Simulation summary

We ran r²SCAN on the (110) face of half-Heusler MgCuSb (#216) (remark: on (110), N next to Mg, H to Sb) and found that its r2SCAN activation energy for dissociation of adsorbed NH$_{3}$ is 1.28 eV, its NH$_{3}$ dissociation barrier starting from the gas-phase molecule at the r2SCAN level is 0.28 eV and its E$_{TS}$(NH$_{3}$ dissociation, r²SCAN) is 0.278 eV.
We ran r²SCAN on NaCu$_{4}$Sb$_{2}$ (#12) (treated as non-magnetic) and found that its mass density is 6.56 g/cm3, its cohesive energy E$_{c}$ is 3.23 eV per atom and its DOS(E$_{F}$) is 0.263 per eV per atom.
When the (10$\bar{1}$0) face of Er$_{3}$NiGaS$_{7}$ (#173) is calculated with r2SCAN+rVV10 (remark: 4f levels left out), the depth of the conduction band minimum below the vacuum level in semilocal DFT is 4.45 eV and the depth of the valence band maximum below the vacuum level in semilocal DFT is 5.98 eV.
We ran r²SCAN on Mg$_{4}$V$_{2}$O$_{9}$ (#165) and found that its electronic contribution to the dielectric constant from r2SCAN is 4.56.